When zinc-blende GaSb (F-43m) is calculated with PBE, the density is 5.286 g/cm³, the mean distance to the nearest neighbour is 2.693 Å, the lattice constant a is 6.220 Å and the mean distance from the Ga site to its 4 nearest neighbours is 2.693 Å. In experiments on it, the density is 5.6137 g/cm³ (single crystal, 298 K) and a = 6.09 Å (cubic, single crystal).
When SiO2 (I-42d, No. 122) (at 8 GPa) is calculated with PBE+D3(BJ), the density is 2.884 g/cm³, the mean distance to the nearest neighbour is 1.622 Å and the shortest distance from Si to another atom is 1.622 Å. Experimentally, SiO2 (amorphous, fused quartz fiber) at ambient pressure has a density of 2.2 g/cm³.
We ran PBE on In (R-3m, No. 166) and found that its density is 6.824 g/cm³, its mean distance to the nearest neighbour is 3.238 Å, its lattice constant a is 3.608 Å and its mean distance from the In site to its 3 nearest neighbours is 3.238 Å. As measured, In (tetragonal, I4/mmm) has a density of 7.29 g/cm³ (calculated from X-ray cell).
When Sr2CuBiO6 (Fm-3m) is calculated with PBEsol, the density is 6.956 g/cm³, the mean distance to the nearest neighbour is 2.129 Å, the lattice constant a is 8.038 Å and the mean distance from the Bi site to its 6 nearest neighbours is 2.087 Å.
When lacunar spinel Mo4GaSe8 (-2.4% biaxial strain in the (110) plane) is calculated with PBEsol, the density is 7.137 g/cm³, the mean distance to the nearest neighbour is 2.425 Å, the shortest distance from Mo to its first shell of neighbours is 2.444 Å, the longest distance from Mo to its first shell of neighbours is 2.962 Å and the strain normal to the (110) plane is 2.335 %.
We ran PBEsol on BaCaH4 (Pmn21) and found that its density is 3.470 g/cm³, its mean distance to the nearest neighbour is 2.379 Å, its lattice constant a is 3.845 Å, its lattice constant b is 6.335 Å and its mean distance from the Ba site to its 9 nearest neighbours is 2.653 Å.
We ran PBEsol on ZrPtGe (P4/nmm, No. 129) and found that its density is 9.670 g/cm³ and its mean distance to the nearest neighbour is 2.709 Å.
When Cd4S2TeSe (P4mm, No. 99) is calculated with rVV10, the density is 5.891 g/cm³, the mean distance to the nearest neighbour is 2.676 Å, the lattice constant a is 3.914 Å and the lattice constant c is 13.25 Å.